Calculated properties

Q: What does TASK give for Ag₆Al₂Si₂O₉ (No. 1)?
A: The computed energy difference ΔE_g between the smallest direct and fundamental band gaps in TASK is 0.12 eV.